gaseous CHF=CF, name: 1,2-difluorovinyl radical by binary-encounter-Bethe (BEB) theory on G0W0 levels//ωB97X-D3(BJ) (remark: not checked against measurements) => total ionisation cross section σ_ion for 100 eV electrons 6.16 Å², total ionisation cross section σ_ion for 200 eV electrons 5.43 Å², total ionisation cross section σ_ion for 500 eV electrons 3.47 Å², total ionisation cross section σ_ion for 1000 eV electrons 2.18 Å²
gaseous ZnEtBr, name: bromo(ethyl)zinc by binary-encounter-Bethe (BEB) theory on G0W0 levels//ωB97X-D3(BJ) (remark: not checked against measurements) => total ionisation cross section σ_ion for 100 eV electrons 12.8 Å², total ionisation cross section σ_ion for 200 eV electrons 10.4 Å², total ionisation cross section σ_ion for 500 eV electrons 6.33 Å², total ionisation cross section σ_ion for 1000 eV electrons 3.95 Å²
gaseous PH2(NCO), name: (isocyanato)phosphine by binary-encounter-Bethe (BEB) theory on G0W0 levels//ωB97X-D3(BJ) (remark: not checked against measurements) => total ionisation cross section σ_ion for 100 eV electrons 8.58 Å², total ionisation cross section σ_ion for 200 eV electrons 6.94 Å², total ionisation cross section σ_ion for 500 eV electrons 4.14 Å², total ionisation cross section σ_ion for 1000 eV electrons 2.52 Å²
gaseous AsH2(CF3), name: (trifluoromethyl)arsine by binary-encounter-Bethe (BEB) theory on G0W0 levels//ωB97X-D3(BJ) (remark: not checked against measurements) => total ionisation cross section σ_ion for 100 eV electrons 9.14 Å², total ionisation cross section σ_ion for 200 eV electrons 7.85 Å², total ionisation cross section σ_ion for 500 eV electrons 4.94 Å², total ionisation cross section σ_ion for 1000 eV electrons 3.09 Å²
gaseous Si(CF3)F, name: fluoro(trifluoromethyl)silicon by binary-encounter-Bethe (BEB) theory on G0W0 levels//ωB97X-D3(BJ) (remark: not checked against measurements) => total ionisation cross section σ_ion for 100 eV electrons 8.98 Å², total ionisation cross section σ_ion for 200 eV electrons 8.02 Å², total ionisation cross section σ_ion for 500 eV electrons 5.20 Å², total ionisation cross section σ_ion for 1000 eV electrons 3.29 Å²
gaseous HfCl(OMe)3, name: chlorotrimethoxohafnium by binary-encounter-Bethe (BEB) theory on G0W0 levels//ωB97X-D3(BJ) (remark: not checked against measurements) => total ionisation cross section σ_ion for 100 eV electrons 21.9 Å², total ionisation cross section σ_ion for 200 eV electrons 17.8 Å², total ionisation cross section σ_ion for 500 eV electrons 10.6 Å², total ionisation cross section σ_ion for 1000 eV electrons 6.47 Å²
gaseous MoOCl4, name: tetrachlorooxomolybdenum by binary-encounter-Bethe (BEB) theory on G0W0 levels//ωB97X-D3(BJ) (remark: not checked against measurements) => total ionisation cross section σ_ion for 100 eV electrons 18.6 Å², total ionisation cross section σ_ion for 200 eV electrons 14.7 Å², total ionisation cross section σ_ion for 500 eV electrons 8.57 Å², total ionisation cross section σ_ion for 1000 eV electrons 5.18 Å²
gaseous Al(OAc)3, name: tris(acetato)aluminium by binary-encounter-Bethe (BEB) theory on G0W0 levels//ωB97X-D3(BJ) (remark: not checked against measurements) => total ionisation cross section σ_ion for 100 eV electrons 25.1 Å², total ionisation cross section σ_ion for 200 eV electrons 21.1 Å², total ionisation cross section σ_ion for 500 eV electrons 12.9 Å², total ionisation cross section σ_ion for 1000 eV electrons 7.96 Å²
gaseous Al(CH2tBu)Cl2, name: dichloro(neopentyl)aluminium by binary-encounter-Bethe (BEB) theory on G0W0 levels//ωB97X-D3(BJ) (remark: not checked against measurements) => total ionisation cross section σ_ion for 100 eV electrons 22.9 Å², total ionisation cross section σ_ion for 200 eV electrons 17.7 Å², total ionisation cross section σ_ion for 500 eV electrons 10.2 Å², total ionisation cross section σ_ion for 1000 eV electrons 6.10 Å²
gaseous TaCl3Br2, name: dibromotrichlorotantalum by binary-encounter-Bethe (BEB) theory on G0W0 levels//ωB97X-D3(BJ) (remark: not checked against measurements) => total ionisation cross section σ_ion for 100 eV electrons 21.6 Å², total ionisation cross section σ_ion for 200 eV electrons 16.5 Å², total ionisation cross section σ_ion for 500 eV electrons 9.37 Å², total ionisation cross section σ_ion for 1000 eV electrons 5.60 Å²
gaseous BMe2(OCH2CF3), name: dimethyl(2,2,2-trifluoroethoxy)borane by binary-encounter-Bethe (BEB) theory on G0W0 levels//ωB97X-D3(BJ) (remark: not checked against measurements) => total ionisation cross section σ_ion for 100 eV electrons 16.6 Å², total ionisation cross section σ_ion for 200 eV electrons 14.1 Å², total ionisation cross section σ_ion for 500 eV electrons 8.79 Å², total ionisation cross section σ_ion for 1000 eV electrons 5.46 Å²
gaseous NBr, name: nitrogen monobromide by binary-encounter-Bethe (BEB) theory on G0W0 levels//ωB97X-D3(BJ) (remark: not checked against measurements) => total ionisation cross section σ_ion for 100 eV electrons 5.44 Å², total ionisation cross section σ_ion for 200 eV electrons 4.27 Å², total ionisation cross section σ_ion for 500 eV electrons 2.48 Å², total ionisation cross section σ_ion for 1000 eV electrons 1.49 Å²
gaseous RuF2, name: ruthenium difluoride by binary-encounter-Bethe (BEB) theory on G0W0 levels//ωB97X-D3(BJ) (remark: not checked against measurements) => total ionisation cross section σ_ion for 100 eV electrons 7.77 Å², total ionisation cross section σ_ion for 200 eV electrons 6.87 Å², total ionisation cross section σ_ion for 500 eV electrons 4.43 Å², total ionisation cross section σ_ion for 1000 eV electrons 2.79 Å²
gaseous Ta(vinyl)F4, name: tetrafluoro(vinyl)tantalum by binary-encounter-Bethe (BEB) theory on G0W0 levels//ωB97X-D3(BJ) (remark: not checked against measurements) => total ionisation cross section σ_ion for 100 eV electrons 13.3 Å², total ionisation cross section σ_ion for 200 eV electrons 11.6 Å², total ionisation cross section σ_ion for 500 eV electrons 7.42 Å², total ionisation cross section σ_ion for 1000 eV electrons 4.66 Å²
gaseous Y(OAc)3, name: tris(acetato)yttrium by binary-encounter-Bethe (BEB) theory on G0W0 levels//ωB97X-D3(BJ) (remark: not checked against measurements) => total ionisation cross section σ_ion for 100 eV electrons 26.9 Å², total ionisation cross section σ_ion for 200 eV electrons 22.6 Å², total ionisation cross section σ_ion for 500 eV electrons 13.9 Å², total ionisation cross section σ_ion for 1000 eV electrons 8.56 Å²
gaseous BeMe2, name: dimethylberyllium by binary-encounter-Bethe (BEB) theory on G0W0 levels//ωB97X-D3(BJ) (remark: not checked against measurements) => total ionisation cross section σ_ion for 100 eV electrons 8.18 Å², total ionisation cross section σ_ion for 200 eV electrons 6.30 Å², total ionisation cross section σ_ion for 500 eV electrons 3.61 Å², total ionisation cross section σ_ion for 1000 eV electrons 2.17 Å²
gaseous Si(O)MeF, name: fluoro(methyl)oxosilicon by binary-encounter-Bethe (BEB) theory on G0W0 levels//ωB97X-D3(BJ) (remark: not checked against measurements) => total ionisation cross section σ_ion for 100 eV electrons 8.28 Å², total ionisation cross section σ_ion for 200 eV electrons 6.94 Å², total ionisation cross section σ_ion for 500 eV electrons 4.26 Å², total ionisation cross section σ_ion for 1000 eV electrons 2.63 Å²
gaseous GeEt2Cl2, name: dichlorodiethylgermane by binary-encounter-Bethe (BEB) theory on G0W0 levels//ωB97X-D3(BJ) (remark: not checked against measurements) => total ionisation cross section σ_ion for 100 eV electrons 21.3 Å², total ionisation cross section σ_ion for 200 eV electrons 16.4 Å², total ionisation cross section σ_ion for 500 eV electrons 9.38 Å², total ionisation cross section σ_ion for 1000 eV electrons 5.62 Å²